Computed values

Compound & Space group & System & Theory & Remark & ¹⁸³W anisotropic HFCC (A∥ − A_iso)/2 [MHz] \\
\hline
HfZrO4 (HZO) & Pc & hydrogen–tungsten defect pair (H_i–W_Hf), polar orthorhombic phase, Hf and Zr in alternate (001) planes, charge +1, spin 1, about C1 symmetry, nucleus: W with 7 O at 2.03 to 2.21 Å and 1 H at 2.41 Å, part of the defect and with the most spin & r2SCAN on HSE06 geometries & transition-metal guests' couplings missed their lab check; the orbital term is left out, and may be large; the isotropic part lacks core polarization; in a test radical the isotropic part was over 25% off the all-electron value & 8.44 \\
baddeleyite (zirconium dioxide) & - & tungsten-on-zirconium substitution, charge +1, spin 1/2, about C1 symmetry, nucleus: W with 7 O at 1.91 to 2.24 Å, part of the defect and with the most spin & DD-PBE0 on HSE06 geometries & transition-metal guests' couplings missed their lab check; the orbital term is left out, and may be large; the isotropic part lacks core polarization & 35.8 \\
monoclinic HfO2 & P21/c & Mg on Hf's site next to W on Hf's site, charge -1, spin 1/2, about C1 symmetry, nucleus: W with 7 O at 1.86 to 2.22 Å, part of the defect and with the most spin & HSE06 hybrid DFT & transition-metal guests' couplings missed their lab check; the orbital term is left out, and may be large; the isotropic part lacks core polarization; in a test radical the isotropic part was over 25% off the all-electron value & -33.0 \\
monoclinic InGaZnO4 (IGZO) & P2/m & tungsten-on-gallium substitution, Ga and Zn ordered in rows, charge +2, spin 1/2, about Cs symmetry, nucleus: W with 5 O at 1.84 to 2.11 Å, part of the defect and with the most spin & HSE06 hybrid DFT & transition-metal guests' couplings missed their lab check; sensitive to the k-mesh; the orbital term is left out, and may be large; the isotropic part lacks core polarization; in a test radical the isotropic part was over 25% off the all-electron value & -32.5 \\